Computed values

| compound | case | functional | force on O at 6.69 fs (positive back toward the surface) [eV/Å] | force on O at 13.16 fs (positive back toward the surface) [eV/Å] | force on O at 21.05 fs (positive back toward the surface) [eV/Å] | force on O at 32.16 fs (positive back toward the surface) [eV/Å] | force on O at 47.5 fs (positive back toward the surface) [eV/Å] | force on O at 67.94 fs (positive back toward the surface) [eV/Å] |
|---|---|---|---|---|---|---|---|---|
| fluorinated bixbyite In2O3(111), with 3.4 bridging F per nm² | recoil ejection of O from the surface, kick 25° from the outward normal at a random open azimuth to the O atom, which has 3 O-In bonds to the surface and lies 0.63 Å below the highest atom, 1.78 nm² cell at 0 K, one trajectory after a recoil of 7.707 eV | r2SCAN molecular dynamics | 2.69 | 4.01 | 2.72 | 1.70 | 0.90 | 0.30 |